DFT results

compound & case & theory & remark & average DOS within approximately ±0.2 eV of the Fermi level [states/eV per atom] \\
\hline
Cu3Ti-type Cu3Sn(100) slab & 8.5 Å thick & DFT (PBE) & doubtful & 0.277 \\